Calculated properties

With PBEsol, harmonic, we obtain for Sr2Cd6In (space group P-3m1) (element: Sr) a root-mean-square displacement of Sr along one axis at 298 K by PBEsol of 0.133 Å.